With GGA-PBEsol, we obtain for YPtSn [F-43m] a lowest optical-branch frequency at the BZ center (negative for an imaginary mode) of 111.9 1/cm.

Calculations on Cd2SSe [P4/nmm] with rev-vdW-DF2 yield a cell volume per atom of 21.8 Å³/atom.

With GGA-PBEsol, we obtain for Ni3Zn3GaSb [Amm2] (+2.4% biaxial strain in the (001) plane) a computed band gap Eg of 0.00 eV.

Calculations on NbNaO2S [#123] (at 15 GPa) with optB88-vdW yield a hole effective mass (harmonic mean over directions) of 0.217 m_0.